monocation [Co(C3H4N2)2(OH)(H2O)2]⁺ in water solution, trigonal bipyramidal, quartet, ligand bound by 2 ring N, protonated at ring N ×2; ligand, in any protonation state: imidazole by ωB97M-V/SMD//B3LYP-D4 with no outer waters → IAO net charge q(Co) 1.35 e, mean intrinsic atomic orbital charge per imidazole ligand 0.14 e, intrinsic atomic orbital (IAO) charge of the hydroxo ligand -0.77 e, mean net charge per inner-sphere water molecule in the intrinsic atomic orbital basis 0.07 e, most positive IAO partial charge among the hydrogen atoms 0.430 e, N_α − N_β on Co 2.74